First-principles data

## added hydrogen atom in amorphous Ru<sub>37</sub>Ta<sub>37</sub>N<sub>26</sub>, in one cell, at the highest saddle of the easiest endless path, with nearby atoms Ru 1.68, Ru 1.71, Ta 1.92 Å away, without zero-point energy
RPBE on rescaled r2SCAN geometries results
remark: not checked against measurements; for H in metallic glasses such barriers are mostly above the measured ones; a learned potential made the glass
activation energy for permeation per atom relative to H<sub>2</sub> gas: 0.56 eV
E<sub>a</sub>,diff: 0.81 eV